DFT results

low-density a-InGaZnO4 (ρ = 5.53 g/cm³), O atom (bonded to 1 In, 1 Ga and 1 Zn; 3.01 Å from the defect) at an O vacancy holding two H (charge 0; as two H on metals; the missing O was bonded to 1 In and 2 Ga; nearest metals Ga at 1.6 Å, In at 2.2 Å, Ga at 2.5 Å, Zn at 2.9 Å and Ga at 3.6 Å) by r2SCAN (remark: such values missed their lab check; a learned potential made the glass) → ¹⁷O quadrupole coupling constant (C_Q) 4.93 MHz, quadrupolar asymmetry parameter ηQ 0.65